r2SCAN on HSE06 geometries gives the Al(Ge)–Ga(Ge) complex in rutile germanium dioxide (charge -1, spin 1/2, about Cs symmetry, nucleus: Ge with 6 O at 1.86 to 1.93 Å, 3.32 Å from the atom with the most spin) (remark: the isotropic part lacks core polarization) an isotropic ⁷³Ge hyperfine coupling a of 2.16 MHz and an axial ⁷³Ge hyperfine coupling b (A∥ = a + 2b) of -0.04 MHz.
transition-state theory on r2SCAN+rVV10 gives the reaction Se-Se + H2 → Se-H + H-Se of one molecule with one Se-Se bond in amorphous As2Se3 (at one 2.37 Å bond picked for a low transition state, with the attacked Se bonded to 1 Se and 1 As, and the leaving Se to 1 Se and 1 As at an angle of 86° to the bond) (remark: not checked against measurements; a learned potential made the glass; other bonds change too; may be several orders of magnitude too high; no tunnelling or back reaction) a log10 of the rate constant in s⁻¹ (once the molecule is beside the bond, 25 °C) of -9.9 and a log10 of the rate per bond in s⁻¹ (in equilibrium with the gas at 1 bar, 25 °C) of -16.4.
RPBE at r2SCAN's lattice gives the Be(Ga)–V(O) complex in monoclinic gallium oxide (q = -1, 6-coordinate Ga and 3-coordinate O sites, point group C1 (approximately Cs)) a mean distance from Be to 3 O neighbours (for the defect's Be) of 1.591 Å.
r2SCAN-D4 on a saddle from the learned potential OrbMol-v2 predicts that the gas-phase silylation TaH3Cp2 + SiH4 → TaH2(SiH3)Cp2 + H2 (remark: not checked against measurements; DFT didn't confirm this saddle) has a transition-state electronic energy relative to the separated reactants (singlet path) of 125.6 kJ/mol.
HSE06-D3(BJ)//r2SCAN+rVV10 with a ωB97M-V cluster correction gives the etch step (*CH2)2(*O)SiF + HF(g) + NH3(g) → (*CH2)2SiF2 + *OH + NH3(g) (HF breaking the Si-O back bond, with NH3 as the proton's relay; CH2 in place of two of the site's O neighbours) on α-cristobalite SiO2(101) with 4.9 single silanols per nm² (1.63 nm² cell) (remark: not checked against measurements) a co-adsorption energy of both molecules before reaction (negative if bound) of -1.40 eV, a reaction energy (from the separated reactants to the separated products) of 0.02 eV and a reaction energy (from the separated reactants to the adsorbed products, before desorption) of -0.40 eV.
PBEsol on r2SCAN geometries gives a single interstitial Zn atom in a-SiBCN:H with 8% H (charge state q = 0, arithmetic mean over cells) (remark: not checked against measurements; the glass is a bond-switching model; the guest binds to a flaw of the glass in some cells) a barrier to migrate 10 Å from its lowest site of 3.05 eV.
r2SCAN+rVV10 predicts that the reaction BCl3(g) → BCl2* + Cl* (dissociative adsorption) at the two atoms of the upper terrace's last dimer (bare Si and bare Si) on stepped Si(001)-(2×1) with rebonded SB steps, H-terminated except at the reaction site (surface supercell of 4.73 nm²) (remark: this method missed its lab check on barriers; a bare dimer is flat rather than buckled in some state; a barrierless path may exist) has an activation barrier (from the adsorbed state) of 0.02 eV, a transition-state energy (relative to the separated reactants) of -0.30 eV, a reverse barrier of 2.04 eV and an overall barrier (largest rise from any state to a later one) of 0.02 eV.
r2SCAN on r2SCAN+rVV10 geometries predicts that a surface O atom (bonded to 2 Hf, and to Mo of the adsorbate; 0.1 Å above the adsorbate-free surface's top heavy atom) beside reacted MoF6 (split into F5Mo (on Hf and O) and F (on Hf)) on fluorine-terminated m-HfO₂(001) with a bridging F density of 7.6 nm⁻² (at a coverage of 0.95/nm²) (remark: one of several forms of this termination; the surface is metastable, as it has a lower form; other products may be lower) has a Bader charge of O (ground state) of -1.07 e and a Bader charge of O (with the core hole, counting its charge) of -0.70 e.
rev-vdW-DF2 gives Zn(C₂H₅)₂ adsorbed on (CH₃)₃CN-precovered Mo(110) with 2.9 (CH₃)₃CN per nm² (A = 1.75 nm²) (remark: an adsorbed state may be short-lived; only a state on top of the layer, and a chemisorbed one may have been missed; it may split as it lands) a Zn-C bond length within the adsorbate of 1.95 Å and a longest C-C bond length within the adsorbate of 1.54 Å.
ωB97X-D3(BJ) predicts that gas-phase HI activation by NiCl₂ through oxidative addition to yield NiHCl₂I (remark: spin-contaminated; a species has a lower, rearranged form) has a Hirshfeld charge on the Ni in the product of 0.19 e.
HSE06 on r2SCAN geometries predicts that an O atom (bonded to 1 In, 1 Ga and 1 Zn; 3.48 Å from the defect) at interstitial H (charge +1; as a hydroxyl; nearest metals Zn at 2.3 Å, Zn at 2.4 Å, Ga at 2.8 Å, Zn at 3.1 Å and Ga at 3.2 Å) in In-Ga-Zn oxide (amorphous, 1:1:2 metal atomic ratio) (remark: such values missed their lab check; a learned potential made the glass) has a quadrupole coupling C_Q of ¹⁷O of 5.13 MHz.
PBEsol ΔSCF on r2SCAN+rVV10 geometries predicts that a surface Al atom (bonded to 3 N, and to I of the adsorbate; 0.1 Å below the adsorbate-free surface's top heavy atom) beside reacted SiH2I2 (split into H2ISi (on Al and N) and I (on Al)) on pristine AlN(101̄0) (at a coverage of 1.08/nm²) (remark: its lab check passed, but had no case like this; other products may be lower) has a core-level Al 2p3/2 binding-energy shift (relative to the substrate's own line) of 0.26 eV.